r²SCAN+rVV10 predicts that the etch step I(g) → I (on the site's own Ge), with the surface's Ge-I parted (the first reaction of I• near the Ge-Si back bond of (*Si)GeI3) on Si(111) capped by a monolayer of H, one on each topmost Si (1.15 nm² cell) has a r(Ge-I) at the TS, bond formed of 2.85 Å and a lower bound on the imaginary frequency of the first-order saddle point of 51 cm^-1.